As₂Ge (Pbam, orthorhombic), nanosheet, 2 monolayers
functional: r2SCAN+D3(BJ)-ATM
m_e*: 0.19 m_e

Sc3AsTe (P21/m)
functional: r2SCAN+SOC
average DOS within approximately ±0.2 eV of the Fermi level: 0.751 states/eV per atom

intermetallic Sc₅Co₄Cu (P4/mmm, tetragonal), (101) surface plane, 12.0 Å thick film
functional: HSE06
remark: doubtful: it includes the strain energy of another functional's geometry
surface energy: 2.1 J/m2

intermetallic BaMg₇Al₅ (Cm, monoclinic), neutral native Al interstitial, 26-site supercell
functional: r2SCAN
average DOS within approximately ±0.4 eV of the Fermi level: 0.383 states/eV per atom